First-principles data

According to PBEsol+D3(BJ), magnesium telluride (R3m) has an E − E$_{ZB}$ of 1.28 meV per atom.
At the RPA@r2SCAN level, ordered Si$_{0.5}$Ge$_{0.5}$ (P-6m2) shows an E − E$_{ZB}$ of 16.07 meV per atom.
According to PET-OMAD-S (machine-learned potential), rock-salt gallium phosphide has an E − E$_{ZB}$ of 340.6 meV per atom.
At the DFT-r2SCAN level, wurtzite boron phosphide shows an E − E$_{ZB}$ of 13.73 meV per atom.
At the sX-LDA level, wurtzite aluminum arsenide (remark: doubtful: it includes the strain energy of another functional's geometry) shows an E − E$_{ZB}$ of 5.38 meV per atom.
At the DFT-HSE06 level, boron arsenide (P6$_{3}$/mmc) (remark: doubtful: it includes the strain energy of another functional's geometry) shows an E − E$_{ZB}$ of 1177 meV per atom.
At the rigid-ion Morse (force field) level, rock-salt zinc oxide (Fm-3m) shows an E − E$_{ZB}$ of -77.67 meV per atom.
At the WC level, NiAs-type magnesium selenide (P6$_{3}$/mmc) (remark: doubtful: it includes the strain energy of another functional's geometry) shows an E − E$_{ZB}$ of -43.87 meV per atom.
At the DFT-r2SCAN level, gallium antimonide (P4$_{2}$/mnm) shows an E − E$_{ZB}$ of 85.81 meV per atom.
At the RPA@r2SCAN level, NiAs-type BeTe (P63/mmc) shows an E − E$_{ZB}$ of 575.5 meV per atom.
At the DFT (LDA) level, beryllium selenide (P-3m1) shows an E − E$_{ZB}$ of 109.7 meV per atom.
At the PET-OMat-S (machine-learned potential) level, NaCl-type aluminum phosphide shows an E − E$_{ZB}$ of 284.3 meV per atom.
According to DFT-r2SCAN, beryllium oxide (Fm-3m) has an E − E$_{ZB}$ of 494.3 meV per atom.
At the revTPSS level, indium phosphide (P4$_{2}$/mnm) (remark: doubtful: it includes the strain energy of another functional's geometry) shows an E − E$_{ZB}$ of 60.77 meV per atom.